Simulation summary

With DFT (r2SCAN), we obtain for the point defect V$_{Ga}^{0}$ in SrPt$_{3}$Ga$_{2}$ (P6/mmm) (36-atom cell) a density of states within about 0.4 eV of the Fermi level of 0.315 states/eV per atom.
With DFT-PBEsol, we obtain for a (100) slab of Mg$_{2}$Au$_{2}$Ag (P4/mbm) (11.2 Å film) a density of states within about 0.2 eV of the Fermi level of 0.373 states/eV per atom.